r²SCAN predicts that the (11-20) surface of AlB2-type CrB2 (P6/mmm) (5.9 Å film) has a density of electronic states g(E) within roughly 0.2 eV on either side of the Fermi level of 0.287 states/eV per atom, a spin polarization near E$_F$ of -27.65 % and a maximum spin magnetic moment on a single atom of 0.973 Bohr magnetons.